h-boron nitride [P6$_{3}$/mmc, #194], complex formed by a N-on-B antisite and O at the N position, at the measured lattice, charge +1, Cs symmetry, atom: the defect's N, with 2 N as neighbours by r²SCAN => N-N-N bond angle 120 °